Simulation summary

Sc2Zr2N3, (001) film, about 11 Å thick (on the ordered crystal's own axes), with Hf for the outermost Zr by r2SCAN meta-GGA → WF 3.7 eV
Ca3Ni2Ga3 (010) (C2/m), 8.2 Å film by DFT (PBEsol) → WF 2.8 eV
Ti4GaC2S (11-20) (P-6m2), 4.7 Å film by r2SCAN meta-GGA → WF 3.8 eV
MgHfSb (001) (P4/nmm), 7.3 Å film by HSE12 → WF 3.9 eV
Co5Pt2 (100) (C2/m), 8.0 Å film by DFT (PBEsol) → WF 4.7 eV
Zr2O (001) (P4_2/mnm), 6.5 Å film by vdW-DF3-opt2 → WF 3.5 eV
Sr2Bi3 (Pnna), (001) surface, 6.6 Å film by DFT (PBEsol) → WF 3.5 eV
Ti3Ir2In3 (10-10) (P-62m), 6.3 Å film by HSE06 hybrid DFT → WF 4.3 eV
Ir2S3 (010) (Pbcn), 6.0 Å film by HSE06 hybrid DFT (remark: doubtful: the run may have ended in a false, metastable or unconverged electronic or spin state) → WF 5.5 eV
LuPtP (11-20) (P-6m2), 10.1 Å film by r²SCAN+SOC → WF 4.3 eV
ScPd2Sn, thin film exposing the (10-10) face, about 12 Å thick (on the ordered crystal's own axes), with Pt for the outermost Pd by v2-sregTM → WF 4.1 eV
Y3PSb2 (100) (I4/mmm), 10.5 Å film by r2SCAN meta-GGA → WF 3.9 eV
Ta5RhPt4 (101) (P4/mmm), 11.1 Å film by HSE06 hybrid DFT → WF 4.6 eV
ordered InSe0.75S0.25, Cl-on-Se substitution (Cl_{Se}) (site 3 of 3) in a sheet, 1 in 12 by DFT-LDA (remark: doubtful) → WF 4.3 eV
UPt3 (10-10) (P6_3/mmc), 9.8 Å film by r2SCAN meta-GGA (remark: doubtful: the cell isn't fully relaxed) → WF 3.7 eV
V3Mo2Rh (110) (P4/mmm), 8.6 Å film by DFT-LDA → WF 4.5 eV
Ir3Rh, thin film exposing the (0001) face, about 11 Å thick, with Co for the outermost Ir by DFT (PBEsol) → WF 5.0 eV
Fe4Co4PtNi (010) (Amm2), 7.2 Å film by r2SCAN meta-GGA → WF 4.6 eV
Ba4Mg5La (110) (P4/mmm), 8.9 Å film by DFT (PBEsol) → WF 2.7 eV
PtSbTe (001) (P2_13), 9.8 Å film by r²SCAN+SOC → WF 4.6 eV
V4Mo4Cr (110) (I4/mmm), 6.4 Å film by DFT (PBEsol) → WF 4.8 eV
LaPd5Ag2 (100) (I4/mmm), 10.4 Å film by DFT (PBEsol) → WF 4.3 eV
Sr2Cu3Al6, thin film exposing the (10-10) face, about 13 Å thick (on the ordered crystal's own axes), with Ni for the outermost Cu by DFT (PBEsol) → WF 3.0 eV
InAl4PSb4 (100) (I-4), 4.8 Å film by HSE06 hybrid DFT (remark: doubtful) → WF 5.1 eV